Ba3Si2B6O16 (space group No. 2), self-localized hole by r2SCAN => polaron binding energy 1.07 eV, energy level above the valence band maximum 2.49 eV, lattice distortion energy 1.42 eV
AlGeO3 (space group No. 162), self-trapped electron polaron by r2SCAN => polaron binding energy 0.24 eV, level depth from the CBM (E_CBM − E) 1.64 eV, lattice distortion energy 1.40 eV
Sc2CaS4 (space group No. 62), self-localized hole by r2SCAN (remark: no self-trapped carrier was found) => polaron binding energy 0.00 eV
Be2MgTe3 (space group No. 9), self-trapped electron polaron by r²SCAN+rVV10 (remark: no self-trapped carrier was found) => polaron binding energy 0.00 eV
KGeO(PO4) (space group Pna21), self-trapped electron by r2SCAN => polaron binding energy 0.60 eV, level depth from the CBM (E_CBM − E) 2.42 eV, lattice distortion energy 1.82 eV, activation energy for hopping 0.60 eV
Bi6ZnO15P2 (space group No. 5), self-trapped electron polaron by r2SCAN (remark: no self-trapped carrier was found) => polaron binding energy 0.00 eV
SnZnAg2Te4 (space group No. 82), self-localized hole by r²SCAN+rVV10 (remark: no self-trapped carrier was found) => polaron binding energy 0.00 eV
C8H6Cl2O4 (space group No. 62), self-localized hole by r²SCAN+rVV10 => polaron binding energy 0.10 eV, energy level above the valence band maximum 0.39 eV, lattice distortion energy 0.29 eV
Sc2S3 (space group No. 70), self-localized hole by r2SCAN (remark: no self-trapped carrier was found) => polaron binding energy 0.00 eV
Ag2CdSiS4 (space group Pmn21), self-trapped electron by r2SCAN (remark: no self-trapped carrier was found) => polaron binding energy 0.00 eV
stannite CdCu2SiTe4, self-localized hole by r²SCAN+rVV10 (remark: no self-trapped carrier was found) => polaron binding energy 0.00 eV
V2Zn4O9 (space group No. 4), self-localized hole by r2SCAN => polaron binding energy 0.64 eV, energy level above the valence band maximum 1.66 eV, lattice distortion energy 1.02 eV
CaAcAgTe3 (space group P21/m), self-trapped hole by r²SCAN+rVV10 (remark: no self-trapped carrier was found) => polaron binding energy 0.00 eV
ordered In0.5Ga1.5O3 (space group No. 2), self-trapped electron polaron by r2SCAN (remark: no self-trapped carrier was found) => polaron binding energy 0.00 eV
Tl2Rb3I5 (space group No. 12), self-trapped electron polaron by r²SCAN+rVV10 => polaron binding energy 0.31 eV, level depth from the CBM (E_CBM − E) 1.23 eV, lattice distortion energy 0.92 eV
VZnAgO4 (space group No. 82), self-localized hole by r2SCAN => polaron binding energy 0.53 eV, energy level above the valence band maximum 1.10 eV, lattice distortion energy 0.57 eV, activation energy for hopping 0.17 eV
Sc2Se3 (space group C2/m), self-trapped electron by r2SCAN (remark: no self-trapped carrier was found) => polaron binding energy 0.00 eV
C6H6AgNO3S (space group No. 14), self-localized hole by r²SCAN+rVV10 => polaron binding energy 0.26 eV, energy level above the valence band maximum 0.75 eV, lattice distortion energy 0.49 eV
SnCdSbP (space group No. 9), self-localized hole by r²SCAN+rVV10 (remark: no self-trapped carrier was found) => polaron binding energy 0.00 eV
C10H8CdN6S2 (space group No. 64), self-localized hole by r²SCAN+rVV10 => polaron binding energy 0.56 eV, energy level above the valence band maximum 1.42 eV, lattice distortion energy 0.86 eV
ZrCuKS3 (space group No. 63), self-localized hole by r2SCAN (remark: no self-trapped carrier was found) => polaron binding energy 0.00 eV
MgCa2As2 (space group No. 36), self-trapped electron polaron by r²SCAN+rVV10 (remark: no self-trapped carrier was found) => polaron binding energy 0.00 eV
As2Se2S (space group No. 12), self-localized hole by r²SCAN+rVV10 (remark: no self-trapped carrier was found) => polaron binding energy 0.00 eV
TaInBa2O6 (space group No. 225), self-trapped electron polaron by r2SCAN => polaron binding energy 0.62 eV, level depth from the CBM (E_CBM − E) 1.58 eV, lattice distortion energy 0.96 eV